An In atom (bonded to 5 O; 3.55 Å from the defect) at an O vacancy (charge 0; the missing O was bonded to 2 In and 1 Ga; nearest metals Ga at 1.6 Å, In at 1.7 Å, In at 2.5 Å, In at 3.5 Å and In at 3.5 Å) in a-InGaZnO4 obtained at a quenching rate of 270 K ps⁻¹ was studied in DFT-r2SCAN (remark: not checked against measurements; a learned potential made the glass; with the core hole its sign may differ), where its In 1s binding energy shift without final-state effects, relative to the In average in the defect-free film equals 0.11 eV and its initial-state In 1s core-level shift (CLS) from the same atom's binding energy in the pristine structure equals 0.13 eV.